According to PBEsol+DMFT, orthorhombic MnFe₃C₄ (space group Pmm2, orthorhombic) has a calculated energy gap of 0.00 eV.